According to DFT-PBEsol, ordered Mg0.5Zn0.25Cd0.25Te (I-4) has a mean electron mass of 0.13 m_e.
According to DFT-PBEsol, ordered Al0.8Ga0.2N (Immm) has a mean electron mass of 0.52 m_e.
According to DFT-HSE06, MnGeF6 (P-1) has a mean electron mass of 0.57 m_e.
According to r2SCAN+D3(BJ), K3Ag3Bi2 (R-3m) has a mean electron mass of 0.23 m_e.
At the DFT-r2SCAN level, Sc2S2Te (Immm) shows a mean electron mass of 0.72 m_e.
At the DFT-r2SCAN level, Ca4AsPO (I4mm) shows a mean electron mass of 0.31 m_e.
At the DFT-PBEsol level, BaSr2BPO3 (P63mc) shows a mean electron mass of 1.11 m_e.
According to DFT (LDA), Pb3MgS4 (Amm2) has a mean electron mass of 0.16 m_e.
According to DFT-PBEsol, Al2Hf2O7 (C2/m) has a mean electron mass of 0.51 m_e.
At the SOGGA level, CaCd3ZnTe5 (R3m) shows a mean electron mass of 0.10 m_e.
At the DFT (LDA) level, SnZnS2 (R3m) shows a mean electron mass of 0.43 m_e.
At the AM05 level, Mg2SiGeSb4 (I-4) (remark: doubtful) shows a mean electron mass of 0.37 m_e.
According to EV93, SrZnTeO5 (C2/c) has a mean electron mass of 0.38 m_e.
According to HLE17, Mg3CdHg2S6 (C2/m) has a mean electron mass of 0.30 m_e.
At the LAK level, B2NP (P-4m2) (+0.8% biaxial strain in the (001) plane) shows a mean electron mass of 0.35 m_e.
According to DFT-r2SCAN, Cs2ZrCl6 (P-3m1) (remark: doubtful) has a mean electron mass of 2.72 m_e.
At the DFT (LDA) level, YAlTe3 (P21/m) (remark: doubtful) shows a mean electron mass of 0.38 m_e.
At the AK13 level, CsNa2TlCl4 (P2/m) (remark: doubtful) shows a mean electron mass of 1.58 m_e.
According to TASK, CdHgZn4Se2Te4 (C2) has a mean electron mass of 0.13 m_e.
According to DFT-PBEsol, CsTaO3 (Cmmm) has a mean electron mass of 0.46 m_e.
According to mBJ, Ti3Pt3Ge2Si (I-4m2) (remark: doubtful) has a mean electron mass of 0.58 m_e.
According to OFR2, CdPO2Cl (P21/m) has a mean electron mass of 1.18 m_e.
At the DFT-PBEsol level, Ba2SbNbO6 (C2/m) shows a mean electron mass of 0.45 m_e.
According to DFT-PBEsol, AgAlSeS (I212121) has a mean electron mass of 0.17 m_e.
According to DFT-HSE06, PtSiS3 (C2/m) has a mean electron mass of 0.54 m_e.
According to MN15-L, SrMg2As2 (I4/mmm) has a mean electron mass of 0.29 m_e.
At the DFT-r2SCAN level, Ca3InAsO3 (P63/mmc) shows a mean electron mass of 0.14 m_e.
According to r2SCAN+rVV10, CuSCO3F3 (R-3) has a mean electron mass of 1.01 m_e.
According to DFT-PBEsol, Na2HgTe2 (I4/mmm) has a mean electron mass of 0.24 m_e.
According to LAK, Ag2CdSiS2Se2 (Fmm2) has a mean electron mass of 0.19 m_e.
According to PBEsol+U, KLaTi2O6 (C2/m) has a mean electron mass of 0.98 m_e.
According to DFT (LDA), MgGeAsP (I212121) (remark: doubtful) has a mean electron mass of 0.24 m_e.